Calculations on the Si self-interstitial in α-quartz silicon dioxide in P3_221, trigonal (charge +3, spin 1/2, about C1 symmetry, nucleus: O with 2 Si at 1.62 to 1.65 Å, 2.53 Å from the atom with the most spin) with DD-PBE0 on HSE06 geometries (remark: this charge is never the stable one) yield an isotropic ¹⁷O hyperfine coupling a of -106 MHz, an axial ¹⁷O hyperfine coupling b (A∥ = a + 2b) of -12.7 MHz, a quadrupole coupling eQVzz/h of ¹⁷O of -4.52 MHz and a net spin on the atom (in its Voronoi cell) of 0.097 electrons.
Calculations on the complex formed by H in an interstitial position and H in an interstitial position in monoclinic hafnium dioxide (charge -1, spin 1/2, about Ci symmetry, nucleus: O with 4 Hf at 2.13 to 2.28 Å, 2.73 Å from the atom with the most spin, mean of 2 alike) with DD-PBE0 on HSE06 geometries (remark: this charge is never the stable one) yield an isotropic ¹⁷O hyperfine coupling a of -4.16 MHz, an axial ¹⁷O hyperfine coupling b (A∥ = a + 2b) of -2.67 MHz, a quadrupole coupling eQVzz/h of ¹⁷O of 0.70 MHz and a net spin on the atom (in its Voronoi cell) of 0.023 electrons.